DFT results

Crystal, Case, Theory, Remark, "Energy of the transition state less that on the clean surface, both relative to the gas [eV]"
Langmuir–Hinshelwood step RhH(CO)4* + O* → RhH(CO)3* + CO2* on the (111) surface of Rh precovered with 10.2 O per nm², slab area 1.57 × 10⁻¹⁴ cm² per cell, r²SCAN+rVV10//rev-vdW-DF2, "the same calculation in rev-vdW-DF2 missed its lab check on clean surfaces' barriers; the barrier may be too high, as the path starts above the reactants' lowest state; the slab's lower magnetic state isn't used; the clean surface's cell may differ in width; the clean surface's value is doubtful", 3.30
splitting of surface-bound NH3 into surface-bound NH2 and H on the molybdenum (110) surface already carrying 2.3 ethylcyclopentadienyl ligands per square nanometer, slab area 1.75 × 10⁻¹⁴ cm² per cell, RPBE//rev-vdW-DF2, the clean surface's cell may differ in width, 0.55
reaction Ir(MeCp)(cod)* → Ir(cod)* + (MeCp)* on Ir(211) precovered with 1.1 (MeCp) per nm², "1.82 nm² cell, cod: 1,5-cyclooctadiene", rev-vdW-DF2, this method missed its lab check on clean surfaces' barriers; it binds differently on the clean surface, 0.53
reaction Ru(CH2CHCHCH2)(PhEt)* → Ru(CH2CHCCH2)(PhEt)* + H* on Ru(10-15) precovered with 11.8 H per nm², "1.69 nm² cell, PhEt: ethylbenzene", r²SCAN+rVV10//rev-vdW-DF2, the same calculation in rev-vdW-DF2 missed its lab check on clean surfaces' barriers; it binds differently on the clean surface, 1.69